Computed values

formula	symmetry	case	method	result
Au1 Ir2 Te4	Fd-3m, no. 227	point defect P_Te, 1 out of 32	BEEF-vdW	DOS near E_F (about ±0.4 eV) 0.388 states/eV per atom
Ga1 Nb1	I41/amd, no. 141	-	PET-OMAD-S (machine-learned potential)	stiffness matrix element C44 58.51 GPa; Poisson's ratio ν_H in the Hill approximation 0.286; v_L (polycrystal) 5.581 km/s; transverse elastic wave velocity in the polycrystal 3.053 km/s; Debye temperature (elastic) 400.0 K